Calculated properties

We ran HSE06 on Zn4BeS4Te (#160) (-2.4% uniaxial strain parallel to [11-20]) (remark: without LO-TO splitting) and found that its highest zone-center phonon is 602 cm⁻¹. When Re4TiSc (#216) (fixed ScTiMn4 cell) is calculated with PBEsol (remark: without LO-TO splitting), the highest zone-center phonon is 448 cm⁻¹. When CrMgO4 (#14) is calculated with PBEsol, the formation energy is -2.1 eV per atom. In the lab, CrMgO4 (phase not stated) shows a formation enthalpy of -321.1 kcal/mol (298 K). We ran r2SCAN+rVV10+SOC on Al3Rh2Nb (#123) and found that its density of states within about 0.4 eV of the Fermi level is 0.352 states/eV per atom. We ran r2SCAN on Au4SnSiBi4 (#6) (remark: without LO-TO splitting) and found that its highest zone-center phonon is 310 cm⁻¹. We ran PBEsol on AuCaSr3 (#221) (remark: without LO-TO splitting) and found that its highest zone-center phonon is 149 cm⁻¹. We ran mBEEF on Sc2SnP (R-3m) and found that its volume is 22 Å³ per atom. We ran SevenNet-0 (machine-learned potential) on Zn3AgKSO3 (#8) and found that its shear modulus (Hill average) is 19.95 GPa, its Young's modulus (Hill average) is 52.25 GPa, its highest zone-centre vibration of the computed cell is 581.1 cm⁻¹, its Poisson's ratio (Hill average) is 0.309, its longitudinal speed of sound in a polycrystal is 3.941 km/s and its transverse speed of sound in a polycrystal is 2.072 km/s. When GaAs (P63/mmc) is calculated with AM05 (remark: doubtful), the mean Fermi velocity is 8.737 10⁵ m/s. When D022 Al3Ta (#139) is calculated with HISS+SOC (remark: without LO-TO splitting), the highest zone-center phonon is 373 cm⁻¹. When AlSc2N3 (#12) (+1.5% shear, axes [010] and [100]) is calculated with r2SCAN, the energy relative to the unstrained cell is 1.026 meV/atom and the shear stress is 2.106 GPa. When VW4HfN6 (#156) is calculated with LDA (remark: not the ground state; doubtful: it includes the strain energy of another functional's geometry), the formation energy is -0.7 eV per atom. We ran OFR2 on Al2TaTi3N2 (#156) and found that its density of states within about 0.2 eV of the Fermi level is 0.432 states/eV per atom. We ran revM11 on P2Se (#11) and found that its theoretical smallest direct gap is 4.790 eV. When In2Sb2S3Se3 (#160) (+2% biaxial strain parallel to (0001), zero out-of-plane strain) is calculated with DSH, the theoretical band gap is 1.3 eV. When Rb4SeTe (#166) is calculated with RS-DDH, the theoretical band gap is 3.6 eV. When LiYO2 (#194) is calculated with r2SCAN, the static dielectric constant is 17. When VNbTa10 (#12) is calculated with r2SCAN+rVV10, the volume is 18 Å³ per atom. When TiZrTe4 (#10) (+1.8% shear, axes [010] and [100]) is calculated with HSE06+D3(BJ) (remark: doubtful), the density of states within about 0.2 eV of the Fermi level is 0.248 states/eV per atom. When Ti2P2TeSe (#44) is calculated with HSE06, the volume is 17 Å³ per atom. We ran PET-OMAD-S (machine-learned potential) on AlGaCuZr (#47) and found that its bulk modulus is 108 GPa. We ran optB88-vdW on CsCl2 (#139) (-1% uniaxial strain parallel to [100]) and found that its energy relative to the unstrained cell is 0.160 meV/atom and its uniaxial stress, positive in tension is -0.135 GPa. We ran r2SCAN+rVV10 on BaGe2Br6 (#12) (fixed PbGe2Br6 cell) and found that its mean distance to the nearest neighbour is 2.823 Å and its mean distance from the Ba site to its 6 nearest neighbours is 3.123 Å. We ran PBEsol on Al3NiTa2 (#194) and found that its elastic constant C33 is 365.8 GPa, its elastic constant C44 is 122.7 GPa, its Poisson's ratio (Hill average) is 0.217, its longitudinal speed of sound in a polycrystal is 6.015 km/s, its transverse speed of sound in a polycrystal is 3.616 km/s and its elastic Debye temperature is 488.9 K. When rock salt AlN (-3.6% equibiaxial strain in (001)) is calculated with PET-OMat-S (machine-learned potential), the energy relative to the unstrained cell is 33.64 meV/atom and the mean in-plane stress, positive in tension is -19.88 GPa. When Ba4As (#221) is calculated with WC, the density of states within about 0.2 eV of the Fermi level is 1.298 states/eV per atom. We ran LDA on 1T-VSe2 (-1% uniaxial strain parallel to [0001]) (remark: doubtful) and found that its volume is 18 Å³ per atom. We ran PBEsol on Ti2Hf2CN3 (#47) (remark: without LO-TO splitting) and found that its highest zone-center phonon is 707 cm⁻¹. When Cu2ScCaSi2 (#164) is calculated with MACE-MPA-0 (machine-learned potential), the shear modulus (Hill average) is 45.78 GPa, the Young's modulus (Hill average) is 110.8 GPa, the elastic constant C11 is 165.0 GPa, the elastic constant C12 is 30.09 GPa, the elastic constant C13 is 33.84 GPa and the elastic constant C33 is 78.85 GPa. We ran TASK on AlLiTe2 (#164) and found that its hole mass (harmonic mean over directions) is 0.375 m_e. When Mn2AlB2 MAB phase (Cmmm) (+3% biaxial strain in the (001) plane, other dimensions held) is calculated with MACE-MPA-0 (machine-learned potential) (remark: without LO-TO splitting), the highest zone-center phonon is 734 cm⁻¹. When Al2CO (P-4m2) is calculated with B3LYP, the theoretical smallest direct gap is 2.930 eV.